DFT results

Crystal  Space group  System  Functional  Remark  Result
BN  F-43m  O on N's site next to a vacancy of B, charge +1, spin 3/2, about C3v symmetry, nucleus: B with 4 N at 1.56 Å, 3.82 Å from the atom with the most spin, mean of 6 alike  DD-PBE0 on HSE06 geometries  a state with opposed spins is lower; not HSE06's ground state  isotropic ¹¹B hyperfine coupling constant 0.77 MHz; A_dip(¹¹B) (A∥ = A_iso + 2A_dip) 0.39 MHz; ¹¹B quadrupolar coupling constant C_Q 0.08 MHz; spin density integrated over the atom's Voronoi cell 0.005 electrons
4H-silicon carbide  -  Mg_{Si}-B_{Si} complex, 4H polytype, charge -2, spin 1/2, on the quasi-cubic site of Si and the quasi-cubic site of Si, about C1 symmetry, nucleus: B with 4 C at 1.67 to 1.78 Å, part of the defect, 1.67 Å from the atom with the most spin  HSE06  in a test radical the isotropic part was over 25% off the all-electron value  isotropic ¹¹B hyperfine coupling constant -21.0 MHz; A_dip(¹¹B) (A∥ = A_iso + 2A_dip) 1.33 MHz